Computed values

compound	symmetry	functional	remark	bulk modulus [GPa]
RbKS	F-43m	PET-MAD-S 1.6 (machine-learned potential)	-	19
Pt2Sb2ScY	#115	DFT-PBEsol	-	117
PbSi3CGe3	Pmm2	GFN1-xTB (tight binding)	-	82
AgGeSb	#216	DFT-PBEsol	-	77
Ag7In	#225	PET-MAD-S 1.6 (machine-learned potential)	-	78
Al3NP2	C222	PET-OMAD-S+D3(BJ) (machine-learned potential)	-	114
ErRbTe2	#166	MACE-MPA-0 (machine-learned potential)	-	26
I6In2RbY	#146	PET-MAD-S 1.6 (machine-learned potential)	-	10
CsFH2Sr	#123	PET-MAD-S 1.6+D3(BJ) (machine-learned potential)	-	27
ordered Cd0.8Zn0.2S0.2Se0.8	#160	MACE-MPA-0 (machine-learned potential)	-	44
Al2CaNi2Pt	#65	DFT-PBEsol	-	127
AlBrCuGaS3	#8	PET-MAD-S 1.6 (machine-learned potential)	-	46
MgZnGe2P4	I-4	PET-OMat-S (machine-learned potential)	-	68
GaN6Sc5	#47	SevenNet-0 (machine-learned potential)	-	200
Cd2Zn3S4Se	I-4m2	PET-MAD-S 1.6 (machine-learned potential)	-	66
VMo6	R-3m	PET-OMat-S (machine-learned potential)	-	242
CaPdO3	P6322	DFT-PBEsol	-	106
Zr3AlC	Pm-3m	DFT-PBEsol	-	145
ordered Sn0.2Si0.4Ge0.4	#8	PET-OMAD-S (machine-learned potential)	-	65
LiPtTiTl	#216	DFT-PBEsol	-	132
MoNbS6Ti	#156	rVV10	-	52
Ba3Sr3SSe3Te2	Cm	DFT-PBEsol	-	40
zinc fluorotitanate	#225	PBEsol+U	-	105
Co2NiTa2V	#12	DFT-PBEsol	-	253
Sc6P3TeSe2	C2/m	DFT-PBEsol	-	92
F6Li2MoNa	#148	LC-ωPBE	-	53
Al2CuRu3	#123	MACE-MPA-0 (machine-learned potential)	-	207
ScSbCr2O6	R3	PET-OMat-S (machine-learned potential)	not the ground state	145
Co4CuNb3	#139	MACE-MPA-0 (machine-learned potential)	-	196
CaCd2ZnTe4	R3m	HISS	doubtful: the cell is unstable against strain in DFT	39
AgAs2Ga3Se2	#115	DFT-PBEsol	-	64
ordered Hf0.75Zr0.25Ge	#8	PET-OMAD-S (machine-learned potential)	-	125